Simulation summary

We ran DFT-HSE06 on Nb4O5 (P4_2/nmc, tetragonal) and found that its calculated band-gap energy is 0.87 eV.
When the (113) facet of Al4Ir3Mn4 (P4/mmm, tetragonal) is calculated with DFT-r2SCAN, the surface formation energy is 1.76 J/m^2.
When AlMn4Ti4 (I4mm, tetragonal) is calculated with DFT-r2SCAN, the volume per atom is 14.1 Å3/atom.
When V2ScGe (P4mm, tetragonal) is calculated with DFT-r2SCAN, the maximum atomic magnetic moment μ_max is 1.84 Bohr magnetons, the saturation magnetic polarisation J_s is 0.15 T, the absolute DOS spin polarization at E_F is 72 % and the energetic preference for ferromagnetism over the lowest-lying alternative ordering is -74 meV per magnetic atom.